Calculated properties

formula & case & method & d(H–Ge) at the TS (bond formed) [Å] & transition-state interatomic distance of the Ge–H bond broken in the reaction [Å] & ν$_i$(TS), lower bound [cm⁻¹] \\
\hline
otherwise clean Ge(001)-2×1 with its in-plane lattice constant strained by −1.5% & reaction GeH3* → GeH2* + H* (decomposition of an adsorbed fragment; the group's H moves to a surface Ge atom that is three or more bonds from its site) at the two atoms of one dimer (Ge-GeH3 and Ge-H), 2.48 nm² surface cell & r²SCAN+rVV10 & 1.63 & 2.43 & 239 \\